First-principles data

Sn2Ga3Ni5 (space group Cmcm) by DFT-PBE -> largest spin moment on one atom 0.000 μB
PbFe2OS2 (space group Pmmn) by DFT (LDA) -> density of states within about 0.4 eV of the Fermi level 0.889 states/eV per atom, spin polarisation near the Fermi level -3.02 %, largest spin moment on one atom 2.289 μB
ordered Ga0.5Al0.5P0.5As0.5 (space group R3m) by DFT (LDA) -> calculated smallest direct gap 1.306 eV
MoTaN2 (space group P63/mmc) by DFT-PBE -> density 12.09 g/cm³, mean distance to the nearest neighbour 2.188 Å, lattice constant a 2.885 Å, lattice constant c 11.62 Å, mean distance from the Ta site to its 6 nearest neighbours 2.256 Å